gas-phase dissociative electron attachment e⁻ + MgCp(NCO) → Mg(NCO)⁻ + Cp by CCSD(T)//ωB97X-D3(BJ) (remark: not checked against measurements) -> thermochemical threshold at 0 K 2.00 eV
cubic aluminum arsenide AlAs (space group No. 216), primary As recoil, PKA coordinated by 4 Al, 144-atom supercell, 0 K, recoil about 3° off [110] and 33° from the direction to a bonded neighbor, impact parameter 0.2 Å with the As atom 4.0 Å ahead, single trajectory, PKA energy 32.6 eV by r2SCAN molecular dynamics -> time of maximum potential energy 190.7 fs, distance of the primary knock-on atom (PKA) from its initial position when the potential energy is highest 4.97 Å, Al–Al distance of closest approach in the simulation cell 1.98 Å, minimum Al–As pair separation r_min attained in the simulation box 1.79 Å, As–As distance of closest approach in the simulation cell 1.72 Å
GaN/SiO₂ heterostructure formed on the polar surfaces of GaN, N atom (bonded to 3 Ga at 1.83 to 1.84 Å; 0.0 Å from the defect's centre; 1.0 Å into the GaN from the interface at the N face (000-1) of GaN) at an N dangling bond (backed by three Ga) (charge -1; 1.0 Å into the GaN from the interface at the N face (000-1) of GaN) in a stack by hybrid DFT (HSE06) (remark: one small model of the interface) -> N IAO charge (ground state) -0.92 e
gaseous CoCp(PH3), name: (cyclopentadienyl)(phosphine)cobalt by binary-encounter-Bethe (BEB) theory on G0W0 levels//ωB97X-D3(BJ) (remark: not checked against measurements) -> 50 eV total electron ionisation (EI) cross-section 20.6 Å², 70 eV total electron ionisation (EI) cross-section 21.8 Å², 100 eV total electron ionisation (EI) cross-section 21.5 Å², 200 eV total electron ionisation (EI) cross-section 17.6 Å², 500 eV total electron ionisation (EI) cross-section 10.8 Å², 1000 eV total electron ionisation (EI) cross-section 6.68 Å²
hydroxylated α-cristobalite SiO₂(101) (single silanols, 4.9 OH/nm²), gain peak (mostly the O-H stretch of weakly hydrogen-bonded OH bonded to Si) in the infrared difference spectrum (after less before, reacting groups only, field normal to the surface, 20 cm-1 line width) of the step O-H* + SiH2I2 → O-SiH2I* + HI, cell covering 1.6 square nanometres by r2SCAN+rVV10 (remark: such values missed their lab check in r2SCAN+rVV10; the product may have lower forms) -> harm. freq. 3693 1/cm
In-Ga-O in the amorphous phase (In:Ga at. ratio 1:2), Ga atom (bonded to 5 O; 2.41 Å from the defect) at an O vacancy (charge +2; the missing O was bonded to 2 In and 2 Ga; nearest metals In at 2.0 Å, Ga at 2.3 Å, Ga at 2.4 Å, In at 2.5 Å and In at 3.5 Å) by HSE06 on r2SCAN geometries (remark: such values missed their lab check; a learned potential made the glass) -> gallium-71 quadrupolar coupling C_Q 18.0 MHz
wurtzite Al₀.₆₇Sc₀.₃₃N(0001) thin-film capacitor with its top and bottom Pt(111) electrodes shorted together, 8 cation planes thick, ordered alloy with zigzag chains of the rarer cation, fcc Pt strained to fit the film, single domain, with In in place of all the outermost cations at its top interface, polarized toward the top interface, planes counted from the interface that the polarization points away from by r2SCAN+rVV10 (remark: not checked against measurements) -> mean Bader charge per cation in cation plane 7 2.23 e, mean Bader charge per cation in cation plane 8 1.40 e
aqueous Si–O bond cleavage by H2O, assisted by NH₃, in the low-k organosilicate model cluster Si(CH₃)₂(OH)-OSiH₃, with 3 extra explicit water molecules and 1 M etchant, via an associative route by r2SCAN-D4/SMD//B3LYP-D4 (remark: this method missed its lab check; the change with temperature is unreliable) -> log₁₀(k_TST/s⁻¹) per bond (80 °C, [etchant] = 1 M) -0.1
monoclinic HfO₂(1̄11) ALD starting surface with 2.3 terminal hydroxyls and 2.3 bridging hydroxyls (OH) per nm², reaction Ni(CO)4 → Ni(CO)3* + CO (neutral ligand's displacement), cell cross-section 1.31 nm² parallel to the surface by r2SCAN+rVV10 (remark: not checked against measurements) -> activation barrier relative to the adsorbed state 1.10 eV, E_TS − E(separated reactants) 0.29 eV, barrier for the back reaction of the adsorbed products 0.63 eV, effective energy barrier including the desorption step (largest climb from any state to any later state) 1.10 eV
gas-phase oxidative addition Ir(hfac)(CO) + N2H4 → Ir(hfac)(NH2)2(CO), hfac: hexafluoroacetylacetonate by ωB97X-D3(BJ) -> q_Hirshfeld(Ir) in the product 0.34 e
surface reaction AlCl₃(ads) → AlCl₂(ads) + Cl(ads) on Al/Ni-terminated NiAl(110) with 22.4 Ni adatoms per nm², 0.94 nm² of surface per periodic cell by harmonic transition-state theory on RPBE//rev-vdW-DF2 (remark: may be too fast, as any rise to the separated fragments isn't counted) -> log10 of the fraction of gas-phase collisions with the surface that lead to reaction at 300 °C 0.0
baddeleyite (O₂Zr), fluorine-germanium pair (F_O–Ge_Zr), most stable geometry for each charge state by hybrid DFT (HSE06) (remark: not checked against measurements) -> trace of the relaxation volume tensor for q = +1, E_F at the VBM -0.8 Å^3, ΔV_rel (q = +1, E_F = E_C) -1.4 Å^3, dE_f/dε_∥ ((001) biaxial strain, tension positive, charge state +1, E_F = E_VBM) 149 meV/%, ∂E_form/∂ε for [100] uniaxial loading with free lateral relaxation, tensile strain positive, charge +1, Fermi energy at the VBM 48 meV/%
zinc atom replacing hafnium in a free-standing 1T-HfS₂ monolayer by rev-vdW-DF2 (remark: a carrier spreads over the cell; one charge is never the lowest in HSE06 (negative U); such values missed their lab check) -> (0/1−) acceptor level above the valence band 0.59 eV, (0/1−) acceptor level below the conduction band 0.63 eV, (0/-1) charge transition level relative to the vacuum level -5.93 eV, (1−/2−) double acceptor level above the valence band 0.60 eV, (1−/2−) double acceptor level below the conduction band 0.62 eV, (-1/-2) charge transition level relative to the vacuum level -5.92 eV
4H-CSi (space group No. 186), carbon-scandium pair (C_Si–Sc_Si), most stable geometry for each charge state by hybrid DFT (HSE06) (remark: a charge isn't stable at this strain; not checked against measurements) -> strain-induced shift in formation energy under +2% in-plane biaxial strain on (001), q = +1, E_F = E_VBM -46 meV
the reaction cyclo[C(CH3)(SiCl)CHCHCHCH]* → (MeCp)* + SiCl* on Si-terminated ZrSi2(021) (axes c < a < b) by rev-vdW-DF2 -> transition-state C–Si bond length for the bond being broken 2.29 Å, absolute value of the transition-state imaginary frequency, frozen slab 142 1/cm, Bader charge on the adsorbate in the transition state (net) -0.67 e, ZPE correction to the forward barrier -0.02 eV
polar orthorhombic (Pca21) ZrO2 with Se on 6.25% of the anion sites, stress-free, Zr32O60Se4 cell, uniform polarization reversal with oxygen crossing the cation planes, through Pbcm by DFT (r2SCAN) (remark: not checked against measurements) -> ΔE_sw (switching barrier) 71.5 meV per formula unit, energy offset of the reversed-polarization state from the starting state, without dopant migration -0.3 meV per formula unit, c-axis spontaneous polarization, half the polarization change on switching 57.4 μC/cm2
tetragonal molybdenum nitride Mo₂N (space group No. 141), palladium atom occupying a molybdenum lattice site by optB86b-vdW on r2SCAN geometries (remark: not checked against measurements; the host's order may not be its lowest; the perfect host can distort, which makes this less sure; may not be converged with the cell's size) -> heat of solution of palladium (references: bulk Pd and bulk Mo) 0.75 eV
parallel bilayer WSi₂N₄ sliding AbBcBbA BcCaCcB → AbBcBbA CaAbAaC (sites lettered from the bottom, anions in capitals), biaxial strain of +2%, stacking sequence read from the bottom up, capital letters denote anions by optB86b-vdW (remark: the same calculation in r2SCAN+rVV10 missed its lab check) -> FK-model width of a shear domain boundary 6.79 nm
rhombohedral AlLaO₃, magnesium-silicon pair (Mg_Al–Si_Al), most stable geometry for each charge state by hybrid DFT (HSE06) (remark: rough, as the host's stress is far from linear; the supercell may bias an open shell's anisotropy; not checked against measurements) -> ΔE_f (q = +2, E_F = E_VBM) at a hydrostatic volume change ΔV/V_0 = -1.5% 80 meV, ΔE_f (q = +2, E_F = E_VBM) at a hydrostatic volume change ΔV/V_0 = +1.5% -85 meV, strain-induced shift in formation energy under +2% in-plane biaxial strain on (001), q = +2, E_F = E_VBM -186 meV, E_form(ε = -1%) − E_form(ε = 0), uniaxial σ ∥ [100], q = +2, E_F = E_V, lowest-energy orientation 203 meV, E_form(ε = +1%) − E_form(ε = 0), uniaxial σ ∥ [100], q = +2, E_F = E_V, lowest-energy orientation 38 meV
a Si dangling bond (backed by two Si and one Ge) with As in place of the Si near the interface of SiO2 on Si0.5Ge0.5(001) strained to Si, 0.8 Å into the Si0.5Ge0.5 from interface 2 by HISS (remark: one site in one model; not checked against measurements) -> passivation reaction energy (negative if exothermic) exchanging atoms with grey As and Si (Fermi level at mid-gap of Si0.5Ge0.5) -1.43 eV
N at the Σ19 (331) symmetric tilt grain boundary about [11̄0] in fcc Cu, interstitial segregant, 3.59 atoms/nm² of boundary by r2SCAN + Landauer transport (remark: this method missed its lab check on pure metals' clean boundaries; may not be converged) -> additional specific resistance due to the solute 0.277 fΩ m², RA product 0.532 fΩ m², mean electron reflectivity 38.1 %, ballistic Landauer conductance per unit area 0.7167 ×10¹⁵ S/m²
cubic Y2O3 (space group Ia-3), Al on Y's site next to a vacancy of O, charge +1, spin 1/2, on the Y site with 6 O at a mean 2.28 Å, about C1 symmetry, nucleus: O with 4 Y at 2.20 to 2.36 Å, 6.09 Å from the atom with the most spin by r2SCAN on HSE06 geometries -> electric quadrupole interaction constant eQV_zz/h of O-17 -0.83 MHz, atomic spin population (Voronoi partitioning) 0.011 electrons
a shorted capacitor of wurtzite Al0.67Sc0.33N (0001) between Mo(110) electrodes, 8 cation planes thick, ordered alloy with zigzag chains of the rarer cation, bcc Mo strained to fit the film, single domain, with Si in place of all the outermost cations at its top interface, at the bottom electrode by RPBE on r2SCAN+rVV10 geometries (remark: the same calculation in r2SCAN+rVV10 missed its lab check; an interface reacted; includes any change in the interface's bonding) -> n-type SBH difference between polarization states (away from minus toward the electrode) -0.30 eV
clean Ge(100)-p(2×2) with buckled dimers, surface Ge atom (bonded to 3 Ge, and to N of the adsorbate; 0.6 Å below the adsorbate-free surface's top heavy atom) beside intact adsorbed benzotriazole, 0.78 nm⁻² coverage by r2SCAN on r2SCAN+rVV10 geometries -> Bader effective charge of germanium in the ground state 0.30 e, Bader charge on Ge in the core-hole state, including the charge of the hole 0.13 e